According to r2SCAN+rVV10, HfO2 in the orthorhombic Pbcn structure with 6.25% Nd on the cation sublattice and 1.56% charge-compensating vacancies on the O sublattice (clamped to the polar phase's (111) plane at +2% biaxial strain, in its own lowest orientation, one quasi-random Hf30Nd2O63 cell) has a mean net Bader charge of Nd of 2.22 e, a mean net Bader charge of Hf of 2.73 e and a mean net Bader charge of O of -1.37 e.